DFT results

We ran PET-MAD-S 1.6 (machine-learned potential) on Ga<sub>2</sub>AlNAs<sub>2</sub> [I-4m2] and found that its atomic volume is 18.5 Å^3/atom.

When LaRu<sub>2</sub>Si<sub>2</sub> [I4/mmm] is calculated with GGA-PBE, the atomic volume is 17.9 Å^3/atom.